First-principles data

Task: estimate the MS2 result for a sheet of TaWTe4 (-1% biaxial strain in its plane).
Answer: electronic density of states near the Fermi level (within about 0.2 eV) 0.666 states/eV per atom, E(ε) − E(0) 2.722 meV per atom and average in-plane stress (tensile positive) -1.071 N/m